Computed values

cubic diamond (carbon), S–Mg defect pair (SC–MgC), charge -2, atom: Mg with 9 C at 1.81 to 2.33 Å and 1 S at 2.18 Å, part of the defect | HSE06 ΔSCF on r²SCAN geometries (remark: such values missed their lab check, which had only other elements; one k-point can split like atoms by about 0.3 eV; the frozen core may make Mg's shifts 10 to 20% too large) | Mg 2p BE shift referenced to the magnesium-on-carbon defect with charge -2: 1.36 eV